When LaLuO3 (space group P3m1) (biaxial ε∥ = -2%, (0001) plane) is calculated with r2SCAN, the E_strain is 11.40 meV/atom and the average in-plane stress (tensile positive) is -6.087 GPa.
We ran PBE on AgCu11Al4 (space group P-4m2) (+1.5% biaxial strain in the (001) plane, other dimensions held) (remark: doubtful) and found that its E_strain is 4.793 meV/atom.
We ran PET-OMat-S (machine-learned potential) on RuRhCo2 (space group P3m1) (biaxial ε∥ = +1.5%, (0001) plane) and found that its E_strain is 7.450 meV/atom and its average in-plane stress (tensile positive) is 6.112 GPa.
When SnGeSi12 (space group R3m) (biaxial ε∥ = +0.75%, (0001) plane) is calculated with PBEsol, the E_strain is 1.397 meV/atom and the average in-plane stress (tensile positive) is 1.416 GPa.
When In2AlGaAs4 (space group Pm) (biaxially strained by +2.25% in the (010) plane, cell otherwise fixed) is calculated with PET-OMat-S (machine-learned potential), the E_strain is 10.46 meV/atom and the average in-plane stress (tensile positive) is 2.678 GPa.
When B2 PdLi (biaxial ε∥ = +2%, (001) plane) is calculated with PET-OMAD-S (machine-learned potential), the E_strain is 2.868 meV/atom and the average in-plane stress (tensile positive) is 1.819 GPa.
We ran rev-vdW-DF2 on Ge2Au2Te5 (space group P-3m1) (-2.4% uniaxial strain along [1-100], other dimensions held) and found that its E_strain is 4.867 meV/atom and its longitudinal stress in uniaxial tension (+) or compression (−) is -2.619 GPa.
We ran PET-OMAD-S+D3(BJ) (machine-learned potential) on Nb2O5 (space group P21/m) (-2.4% uniaxial strain along [100]) and found that its E_strain is 3.166 meV/atom and its longitudinal stress in uniaxial tension (+) or compression (−) is -3.293 GPa.
When HfZr2Nb2N5 (space group Cm) (+3% axial strain along [010] at fixed cross-section) is calculated with PBEsol (remark: doubtful), the E_strain is 14.81 meV/atom.
We ran PET-OMat-S (machine-learned potential) on wurtzite AlSb (biaxial ε∥ = -0.5%, (11-20) plane) and found that its E_strain is 0.480 meV/atom and its average in-plane stress (tensile positive) is -0.502 GPa.
We ran PBEsol on In2AlP2As (space group Cm) (-2% strain applied along the [010] axis) and found that its E_strain is 2.948 meV/atom and its longitudinal stress in uniaxial tension (+) or compression (−) is -1.929 GPa.
We ran PBEsol on CsI (space group Fm-3m) (biaxial ε∥ = -1.5%, (001) plane) and found that its E_strain is 2.368 meV/atom and its average in-plane stress (tensile positive) is -0.460 GPa.
We ran PET-OMat-S (machine-learned potential) on Nb4AsP3 (space group C2) (+1.2% strain applied along the [010] axis) and found that its E_strain is 1.251 meV/atom and its longitudinal stress in uniaxial tension (+) or compression (−) is 2.078 GPa.
When AlIn2GaO6 (space group R3) (biaxial ε∥ = -1.5%, (0001) plane) is calculated with PBE, the E_strain is 6.123 meV/atom and the average in-plane stress (tensile positive) is -5.901 GPa.
When CoCdSb2S2 (space group Pm) (biaxial ε∥ = -1%, (001) plane) is calculated with PET-OMat-S (machine-learned potential), the E_strain is 1.802 meV/atom and the average in-plane stress (tensile positive) is -1.425 GPa.
We ran PET-MAD-S 1.6+D3(BJ) (machine-learned potential) on o-HfO2 (space group Pca2_1) (+0.8% strain applied along the [010] axis) and found that its E_strain is 0.751 meV/atom and its longitudinal stress in uniaxial tension (+) or compression (−) is 2.766 GPa.
When GeBi2Sb2Te7 (space group P-3m1) (-3% uniaxial strain along [11-20]) is calculated with rev-vdW-DF2, the E_strain is 5.107 meV/atom and the longitudinal stress in uniaxial tension (+) or compression (−) is -1.683 GPa.
We ran SevenNet-l3i5 (machine-learned potential) on NaLaVO4 (space group I4mm) (+5.4% shear strain between [001] and [100]) and found that its E_strain is 5.590 meV/atom and its shear stress σs is 2.531 GPa.
When alpha-PbO2-type SnO2 (space group Pbcn) (-2.25% uniaxial strain along [100]) is calculated with rigid-ion Morse (force field), the E_strain is 3.394 meV/atom and the longitudinal stress in uniaxial tension (+) or compression (−) is -3.995 GPa.
We ran PBE+D3(BJ) on CdZnO2 (space group P3m1) (biaxially strained by -1.5% in the (0001) plane, cell otherwise fixed) and found that its E_strain is 5.272 meV/atom and its average in-plane stress (tensile positive) is -3.521 GPa.
We ran GFN1-xTB (tight binding) on Ga3AlP4 (space group R3m) (+2.25% [1-100]/[11-20] shear strain) and found that its E_strain is 1.482 meV/atom and its shear stress σs is 0.951 GPa.
When LiBiTi2O6 (space group Pmm2) (-1.2% strain applied along the [100] axis) is calculated with SevenNet-0 (machine-learned potential), the E_strain is 0.551 meV/atom and the longitudinal stress in uniaxial tension (+) or compression (−) is -1.067 GPa.
We ran revPBE on Li2CuSb (space group F-43m) (biaxially strained by +2% in the (001) plane, cell otherwise fixed) and found that its E_strain is 3.984 meV/atom and its average in-plane stress (tensile positive) is 1.944 GPa.
We ran PBE on TiO2(B) (space group C2/m) (-2% uniaxial strain along [010]) and found that its E_strain is 3.595 meV/atom and its longitudinal stress in uniaxial tension (+) or compression (−) is -4.537 GPa.
When ScIn4GaN6 (space group P3m1) (+1.5% biaxial strain in the (0001) plane) is calculated with LDA, the E_strain is 4.741 meV/atom and the average in-plane stress (tensile positive) is 3.641 GPa.
We ran PET-OMat-S (machine-learned potential) on In2Ga2Se3Te (space group Fmm2) (+1.8% shear strain between [010] and [001]) and found that its E_strain is 0.332 meV/atom and its shear stress σs is 0.196 GPa.
We ran CHGNet 0.3.0 (machine-learned potential) on MgCu6Zn (space group P4/mmm) (biaxial ε∥ = +0.8%, (110) plane) and found that its E_strain is 0.728 meV/atom and its average in-plane stress (tensile positive) is 1.106 GPa.
When Sn2ZnO3 (space group C2/m) (+3% biaxial strain in the (001) plane) is calculated with r2SCAN (remark: doubtful), the E_strain is 12.76 meV/atom.
We ran SevenNet-0+D3(BJ) (machine-learned potential) on WMoSe2Te2 (space group P-6m2) (biaxial ε∥ = -0.75%, (0001) plane) and found that its E_strain is 1.430 meV/atom and its average in-plane stress (tensile positive) is -1.385 GPa.
When MgZnO2 (space group Pmn2_1) (+1% strain applied along the [010] axis) is calculated with rigid-ion Morse (force field), the E_strain is 0.080 meV/atom and the longitudinal stress in uniaxial tension (+) or compression (−) is 0.227 GPa.
We ran PET-OMat-S (machine-learned potential) on In3GaP4 (space group P-43m) (-3.6% axial strain along [110] at fixed cross-section) and found that its E_strain is 12.19 meV/atom and its longitudinal stress in uniaxial tension (+) or compression (−) is -4.451 GPa.
When ScGa3O6 (space group Cm) (biaxial ε∥ = +2%, (001) plane) is calculated with PET-OMat-S+D3(BJ) (machine-learned potential), the E_strain is 8.632 meV/atom and the average in-plane stress (tensile positive) is 5.948 GPa.